Crystal	System	Functional	Strong optical absorption onset E_onset at 10 μm⁻¹ [eV]	Reflectance (589 nm) [%]	RI at 589 nm	k at 589 nm	RI at 193 nm	k at 193 nm
skippenite (Bi2Se2Te)	uniaxial strain ∥ [0001]: +3.6%	BEEF-vdW	1.360	57.94	5.274	3.285	0.920	1.033